Crystal, Symmetry, System, Theory, DOS near EF (about ±0.2 eV) [states/eV per atom]
Hf3C2N, C2/m, "(100) surface, 20.5 Å slab", r2SCAN+rVV10, 0.172